Simulation summary

* wurtzite GaN [P63mc], Fe_Ga-As_N pair, charge -1, spin 2, about C1 symmetry, nucleus: N with 4 Ga at 1.95 to 1.98 Å, 2.69 Å from the atom with the most spin: DFT-HSE06 net p spin on the atom (in its PAW sphere) 0.018 electrons
* 4H-CSi, Mg_Si-C_Si pair, 4H polytype, charge 0, spin 1, on the hexagonal site of Si and the quasi-cubic site of Si, about C1 symmetry, nucleus: Mg with 4 C at 2.09 to 2.21 Å, part of the defect, 3.12 Å from the atom with the most spin: DD-PBE0 on HSE06 geometries (remark: the ground state is unsure; the isotropic part lacks core polarization) isotropic ²⁵Mg hyperfine coupling a 4.10 MHz, axial ²⁵Mg hyperfine coupling b (A∥ = a + 2b) -1.42 MHz